First-principles data

* Mn2EuP2 (space group P-3m1, no. 164), on the lattice of EuMn2As2: vdW-DF-cx+U average DOS within approximately ±0.2 eV of the Fermi level 0.715 states/eV per atom, DOS spin polarization near E_F 6.34 %, largest on-site spin moment 6.694 μ_B
* CaAuZn2Ge (space group I4mm): r2SCAN+SOC average DOS within approximately ±0.2 eV of the Fermi level 0.304 states/eV per atom
* MoGeO2 (space group C2/m, no. 12): DFT-PBEsol (remark: doubtful: it relaxed to a cell whose proportions differ from the given one's by over 8%) average DOS within approximately ±0.2 eV of the Fermi level 0.336 states/eV per atom, ⟨v_F⟩ 6.188 10⁵ m/s, Voigt–Reuss–Hill shear modulus 82.99 GPa, E_VRH 212.2 GPa, elastic modulus C11 308.1 GPa, elastic modulus C12 113.0 GPa
* Sn2V2Y (space group I4/mmm, no. 139), on the lattice of YV2Ge2: OFR2 average DOS within approximately ±0.2 eV of the Fermi level 0.429 states/eV per atom
* MoGeSi (space group Fdd2): DFT-PBEsol average DOS within approximately ±0.2 eV of the Fermi level 0.298 states/eV per atom, Voigt–Reuss–Hill shear modulus 100.2 GPa, E_VRH 256.5 GPa, orientationally averaged unscreened plasma frequency 2.217 eV, orientation-averaged ρλ product 37.11 10⁻¹⁶ Ω m², Poisson's ratio (Hill) 0.280
* Y3SbTe2 (space group P-3m1, no. 164): rMS-RPBEl average DOS within approximately ±0.2 eV of the Fermi level 0.484 states/eV per atom
* IrRuZrSi2 (space group I-4m2, no. 119): DFT-PBEsol average DOS within approximately ±0.2 eV of the Fermi level 0.425 states/eV per atom, Voigt–Reuss–Hill shear modulus 101.4 GPa, E_VRH 262.9 GPa, elastic modulus C11 348.0 GPa, elastic modulus C12 158.9 GPa, elastic modulus C13 138.2 GPa
* V2Ta2GeSi (space group P4mm, no. 99): DFT (LDA) average DOS within approximately ±0.2 eV of the Fermi level 0.559 states/eV per atom
* MnNb4 (space group I4/m, no. 87): AM05 average DOS within approximately ±0.2 eV of the Fermi level 0.917 states/eV per atom
* ZrMg3 (space group P4/mmm, no. 123): DFT-r2SCAN average DOS within approximately ±0.2 eV of the Fermi level 0.576 states/eV per atom, ⟨v_F⟩ 5.198 10⁵ m/s, orientationally averaged unscreened plasma frequency 4.614 eV, basal-plane Drude plasma energy ħω_p 5.253 eV, orientation-averaged ρλ product 14.06 10⁻¹⁶ Ω m², bulk resistivity × MFP, basal plane 11.00 10⁻¹⁶ Ω m²
* TaIrRhIn (space group I-4m2), on the lattice of ZrIrRhIn: HSE12s average DOS within approximately ±0.2 eV of the Fermi level 0.243 states/eV per atom, ⟨v_F⟩ 3.209 10⁵ m/s
* GaNiLa2 (space group P4/mmm, no. 123): DFT-HSE06 average DOS within approximately ±0.2 eV of the Fermi level 0.524 states/eV per atom, ⟨v_F⟩ 4.502 10⁵ m/s, Voigt–Reuss–Hill shear modulus 17.65 GPa, E_VRH 48.13 GPa, elastic modulus C11 93.05 GPa, elastic modulus C12 36.82 GPa